We ran r²SCAN+rVV10 on the reaction Si-C + CH3OH → Si-OCH3 + H-C of one molecule with one Si-C bond in a-SiOC (9 at.% C, H-free, Si42C10O64 supercell) (one 1.97 Å Si–C bond chosen for a low-energy product, attacked Si bonded to 3 O + 1 C, leaving C bonded to 4 Si, its other bonds at 100°, 110° and 111° to the reacting bond) (remark: not checked against measurements; the glass is a bond-switching model; other bonds change too) and found that its E(pre-reaction complex) − E(empty glass) − E(free molecule) is -0.62 eV. We ran PBE0-D3(BJ) on r²SCAN+rVV10 geometries on the reaction Si-O + HCl → Si-Cl + H-O of one molecule with one Si-O bond in non-crystalline HfSiO4 (at a representative 1.65 Å Si–O bond, with the attacked Si coordinated by 4 O, and the leaving O by 1 Si and 2 Hf at 125° and 137° to that bond) (remark: not checked against measurements; a learned potential made the glass; the search is unsure in glasses with a metal) and found that its E(pre-reaction complex) − E(empty glass) − E(free molecule) is 0.96 eV.